Simulation summary

ωB97M-V//r2SCAN+rVV10 gives the reaction La(HCOO)* + 2 Cl* → La vacancy + LaCl2(HCOO)(g) at a top La atom (originally bonded to 8 Cl) on LaCl3(10-10) (1.96 nm² cell) (remark: not checked against measurements) a ΔE_des of the etch product of 5.49 eV.

HSE06-D3(BJ)//r2SCAN+rVV10 predicts that the reaction Sn(tfac)3* + F* → Sn vacancy + SnF(tfac)3(g) (tfac = trifluoroacetylacetonate) at a top Sn atom (originally bonded to 5 O and 1 F) on fluorinated rutile SnO2(110) (9.3 F/nm²) (lateral cell area of 1.29 nm²) (remark: not checked against measurements; a state may be metastable; crowded by its periodic images; sensitive to the slab's thickness) has a ΔE_des of the etch product of 3.23 eV.

HSE06-D3(BJ)//r2SCAN+rVV10 predicts that the reaction Zr(en)* + 4 F* → Zr vacancy + ZrF4(en)(g) (en = ethylenediamine) at a top Zr atom (originally bonded to 6 F) on β-ZrF4(100) (1.54 nm² cell) (remark: not checked against measurements) has a ΔE_des of the etch product of 3.97 eV.

HSE06-D3(BJ)//r2SCAN+rVV10 gives the reaction Al(NMe2)2* + F* → Al vacancy + AlF(NMe2)2(g) at a top Al atom (originally bonded to 6 F) on 6-fold site of α-AlF3(01-12) (lateral cell area of 1.92 nm²) (remark: not checked against measurements; a state may be metastable) a ΔE_des of the etch product of 4.72 eV.

ωB97M-V//r2SCAN+rVV10 predicts that the reaction Zr(py)* + 4 F* → Zr vacancy + ZrF4(py)(g) (py = pyridine) at a top Zr atom (originally bonded to 6 F; already out on the surface, 6.4 Å from its lattice site) on fluorinated monoclinic ZrO2(-111), with 18.0 F per nm² (in a rebuilt form of the surface, 1.33 nm² cell) (remark: not checked against measurements; includes a rearrangement of the surface; the surface has many rebuilt forms, and lower ones may exist; the surface is metastable, as it has a lower form) has a ΔE_des of the etch product of 3.23 eV.